Q: What does DFT-HSE06 give for Ni2O9V4 in No. 9 (remark: without LO-TO splitting)?
A: The highest zone-center phonon frequency is 830 cm-1.